We ran HSE12s on neutral interstitial H in Cu4AgGd in No. 216 (24-atom host supercell) (remark: doubtful: the result may have an error that comes from the set-up or the analysis) and found that its maximum spin magnetic moment on a single atom is 7.130 μB.